Calculated properties

compound & method & adatom–Ru bond length (shortest) at the most stable site [Å] & elevation above the unadsorbed surface's outermost atom at the energetically lowest site [Å] & net Bader charge at the lowest-energy adsorption site [e] & magnitude of the adatom's Hirshfeld magnetic moment (spin only) at the lowest-energy site [μ_B] \\
\hline
a single N adatom on bare RuAl(110) & rev-vdW-DF2 & 1.86 & 1.08 & -1.11 & 0.00 \\